Crystal  Space group  System  Theory  Result
V<sub>5</sub>O<sub>12</sub>  P1  -  SCAN+rVV10  largest spin moment on one atom 0.901 μB
Hf<sub>5</sub>ZrN<sub>6</sub>  P-6  -  PBEsol  density of states within about 0.4 eV of the Fermi level 0.540 states/eV per atom; energy of mixing from ZrN and HfN in the P-62m structure 6.536 meV/atom
Mg<sub>3</sub>Pd<sub>4</sub>Al<sub>2</sub>  P-3m1  substitutional Ag on the Pd site (8-fold site), 1 out of 16  r2SCAN  substitution energy 1.41 eV
Ta  Im-3m  (001) surface, 11.5 Å film  WC  density of states within about 0.2 eV of the Fermi level 1.063 states/eV per atom